## CaSiF6 (Fm-3m)
AM05 results
low-frequency dielectric constant: 5

## YPd (Cmcm)
r²SCAN+SOC results
computed band gap Eg: 0.0 eV

## gupeiite (triiron silicide), uniaxial [110] strain of -1.2%
MACE-MPA-0 (machine-learned potential) results
remark: without LO-TO splitting
ω_max(Γ): 303 cm^-1

## Sr₂OsRuFe₂Si₄ (C222)
DFT-r2SCAN results
remark: not the ground state
D_calc: 6.497 g/cm³
average nearest-neighbor distance: 2.544 Å
cell length a: 5.705 Å
length of lattice vector b: 10.86 Å
c lattice constant: 5.700 Å
average of the 4 shortest interatomic distances from the Os site: 2.384 Å

## Nb6ReAl (Pm-3)
PET-MAD-S 1.6 (machine-learned potential) results
incompressibility: 148 GPa

## Rb₂MoCl₄Br₂ (I4/mmm)
DFT-HSE06 results
volume: 32 Å³/atom

## ZrSi₅N₈ (R3̄m)
PET-MAD-S 1.6+D3(BJ) (machine-learned potential) results
volume: 9 Å³/atom

## Cd3Se2Te (P3m1)
PBEsol+D3 results
volume: 29 Å³/atom

## Li₃Lu₃Zn₂Ag (P6̄2m)
r²SCAN+SOC results
computed band gap Eg: 0.0 eV

## BaMg₄Sn₂Si (P4/mmm)
SCAN+rVV10 results
volume: 26 Å³/atom

## rhombohedral perovskite BiAlO₃
DFT-HSE06 results
volume: 11 Å³/atom

## Sr₄CdHgAs₄ (Cm), (001) in-plane biaxial strain of -0.5%
PET-OMat-S (machine-learned potential) results
lowest Γ-point phonon frequency excluding acoustic modes (imaginary reported as negative): 45.39 cm^-1

## BaGaAlSe₄ (P4/nbm)
r²SCANh results
computed band gap Eg: 2.9 eV

## LaRhIn₅ (P4/mmm)
DFT-HSE06 results
mean density of states in a window of roughly ±0.2 eV centred on EF: 0.309 states/eV per atom

## NaLiCa2SbP (Pm)
DFT-PBEsol results
remark: doubtful
hole conductivity effective mass (directional harmonic mean): 1.278 m_e

## SnSiSSe₃ (P3m1), keeping the SnGeSSe₃ lattice
r²SCAN+D3(BJ) results
lowest Γ-point phonon frequency excluding acoustic modes (imaginary reported as negative): 24.31 cm^-1

## HfRuI₆ (P3̄1m)
DFT (LDA) results
volume: 33 Å³/atom

## Ti₄RuCu₃ (P4mm)
DFT-r2SCAN results
D_calc: 6.999 g/cm³
average nearest-neighbor distance: 2.571 Å
cell length a: 4.360 Å
c lattice constant: 6.031 Å
average of the 14 shortest interatomic distances from the Ru site: 2.797 Å

## hexagonal hafnium diboride
optB88-vdW results
mean density of states in a window of roughly ±0.4 eV centred on EF: 0.100 states/eV per atom

## Ti₂TaRh₃ (P4/mmm)
DFT-HSE06 results
volume: 15 Å³/atom

## Co₅Pd (P3̄m1), at 10 GPa
PBEsol+SOC results
net magnetization: 1.4 μB/atom

## Cs₃Rb₃H₃Br₂Cl (Cm)
DFT-r2SCAN results
highest Gamma-point phonon wavenumber of the calculated cell: 546.9 cm^-1
enthalpy of mixing ΔH_mix from the R3m end members CsRbHCl and CsRbHBr: 1.295 meV/atom

## VMo2CrO6 (R3), at 8 GPa
HSE12s results
mean density of states in a window of roughly ±0.2 eV centred on EF: 0.311 states/eV per atom

## AlInGa4P2As4 (C222)
DFT-HSE06 results
computed band gap Eg: 1.7 eV

## BaCd₂Pb₃S₆ (C2/m)
WC results
computed band gap Eg: 1.0 eV

## ZrV₂S₂Se₄ (C2)
DFT-HSE06 results
net magnetization: 0.2 μB/atom

## AgMg₂GaS₄ (I4̄2m)
optB88-vdW results
computed band gap Eg: 2.1 eV

## PtPd (P6̄m2)
TM results
volume: 15 Å³/atom

## Al5P3O3 (Pmm2)
SOGGA results
average electron effective mass: 0.41 m_e

## HfZrTiS₆ (Cm)
r²SCAN+D3(BJ) results
heat of formation: -1.8 eV/atom

## RuCo₂Ga (Fm3̄m)
HISS results
net magnetization: 1.4 μB/atom

## CaZn4 (I4/mmm)
DFT-HSE06 results
computed band gap Eg: 0.0 eV